aluminum nitride (AlN), Mg_Al-Zn_Al associate, charge 0, spin 1, about Cs symmetry, nucleus: Al with 4 N at 1.88 to 1.89 Å, 1.88 Å from the atom with the most spin, mean of 2 alike; r2SCAN on HSE06 geometries; quadrupole coupling eQVzz/h of ²⁷Al 2.58 MHz; net spin on the atom (in its Voronoi cell) -0.002 electrons